We ran SevenNet-l3i5+D3(BJ) (machine-learned potential) on Ca₄Nb₂O₉ in #176 (remark: without LO-TO splitting) and found that its highest phonon wavenumber at q = 0 (without LO–TO splitting) is 795 1/cm.